Formula & Symmetry & Case & Functional & Remark & Result & experiment \\
\hline
WSeTe & - & sheet, +0.8% biaxial strain in its plane & DFT-PBE & - & calculated min. direct gap 1.258 eV & - \\
GeSn$_{3}$O$_{4}$ & Cm & at 2 GPa & DFT (LDA) & - & calculated min. direct gap 1.602 eV & - \\
Sn2GeSeTe2 & P3m1 & - & DFT-PBE & - & conduction-band effective mass 0.39 m_e & - \\
Pt$_{5}$SSe$_{6}$Te$_{3}$ & P3m1 & +1% biaxial strain in the (0001) plane & r²SCAN+D3(BJ) & doubtful & c-axis length 25.25 angstrom; perpendicular strain ε$_{⊥}$ along the (0001) normal -3.268 % & - \\
tin(II) telluride (SnTe) & Fm$\bar{3}$m & on the lattice of GeTe & WC & - & calculated E$_{g}$ 0.00 eV & unstrained SnTe (rock-salt, Fm-3m): band gap = 0.3 eV (0 K, direct) \\
Ta$_{2}$Nb$_{2}$WB$_{5}$ & R$\bar{3}$m & on the lattice of Ta2Nb2WC5 & DFT-PBEsol & - & average nearest-neighbor distance 2.207 angstrom; mean distance d$_{avg}$ of the 6 nearest atoms from the B site 2.212 angstrom & - \\
Zn2HgS2Se & P3m1 & - & DFT (LDA) & doubtful: the gap is so narrow that the bands may be crossed or inverted & calculated min. direct gap 0.020 eV & - \\
Zr$_{2}$GeSiO$_{8}$ & I$\bar{4}$ & - & DFT-PBEsol & doubtful & m$_{h}$* (harmonic average over directions) 1.488 m_e & - \\
double perovskite Cs2AgInBr6 & Fm-3m & - & PET-MAD-S 1.6 (machine-learned potential) & without LO-TO splitting & maximum zone-center phonon frequency (no LO-TO splitting) 170 cm^-1 & - \\
Ba$_{2}$TiZrO$_{6}$ & P4/mmm & - & DFT-r2SCAN & - & mass density 6.130 g cm⁻³; average nearest-neighbor distance 2.187 angstrom; length of lattice vector a 5.785 angstrom; c-axis length 4.127 angstrom; mean distance d$_{avg}$ of the 6 nearest atoms from the Zr site 2.095 angstrom & - \\
cesium strontium iodide (CsSrI$_{3}$) & Cm & - & WC & - & conduction-band effective mass 0.33 m_e & - \\
GeSi3 & R3m & +1.5% biaxial strain in the (0001) plane & DFT-PBEsol & - & lowest zone-center optical phonon frequency (negative if imaginary) 89.93 cm^-1 & - \\
CdHgZn$_{3}$S$_{5}$ & R3m & +1.6% biaxial strain in the (0001) plane & WC & - & calculated min. direct gap 0.843 eV & - \\
AuGa3 & P63/mmc & - & DFT-PBEsol & doubtful & mean density of states in a window of roughly ±0.2 eV centred on E$_{F}$ 0.334 states/eV per atom & - \\
Ni$_{3}$Al$_{4}$ & C2/m & +2.4% biaxial strain in the (100) plane & EAM (force field) & - & average volume per atom 14.2 Å³/atom & - \\
Zr$_{3}$TiC$_{4}$ & Pm$\bar{3}$m & on the lattice of HfZr3C4 & DFT-r2SCAN & doubtful & mean density of states in a window of roughly ±0.2 eV centred on E$_{F}$ 0.114 states/eV per atom & - \\